DFT results

SevenNet-0 (machine-learned potential) run on ZrTiO4 (Pmn21) finished: V/N = 20 Å³ per atom
PBEsol+D3(BJ) run on SiSe2 (I-42d) (remark: doubtful: it relaxed to a cell whose proportions differ from the given one's by over 8%) finished: calculated smallest direct gap = 1.949 eV
PBEsol run on orthorhombic ordered CuIn0.5Al1.5 (Fmm2), (110) surface plane, d_slab = 8.6 Å (remark: doubtful) finished: N(E) within ~0.2 eV of E_F = 0.358 states/eV per atom
PBEsol run on orthorhombic Au2 P2 Pb1 (Cmcm), neutral P on the Au site (3-fold site), 30-atom supercell finished: largest host-atom relaxation distance = 0.116 Å
PBE run on Ba3In2O6 (I4/mmm), (101) surface, 12.3 Å film (remark: doubtful: it includes the strain energy of another functional's geometry) finished: surface formation energy = 0.6 J/m^2
GFN1-xTB (tight binding) run on trigonal Nb3 S7 Se1 W1 (P3m1), neutral W on the Nb site (site 3 of 3), 36-atom supercell finished: N(E) within ~0.4 eV of E_F = 0.716 states/eV per atom
r2SCAN run on orthorhombic ordered Ge0.25Si0.75 (Pmc2_1) finished: cell length a = 3.865 Å, cell parameter along the b axis = 6.694 Å, unit cell dimension c = 6.394 Å
PET-OMat-S (machine-learned potential) run on CrPtTe2 (P-3m1), (11-20) surface, 8.4 Å film finished: surface formation energy = 0.3 J/m^2